Crystal, System, Functional, Remark, E_c − ε(+/-) [eV]
substitutional nitrogen impurity (N_O) in amorphous InGaZnO4, "O site with Ga–O = 1.89 Å, Zn–O = 1.95 Å and In–O = 2.12 Å before defect formation", HSE06 (relaxed in HSE06), "a learned potential made the glass; not checked against measurements, and a related check on crystals missed; the RPA puts such levels lower in energy; one site in one model; includes a lasting rearrangement of the glass", 0.95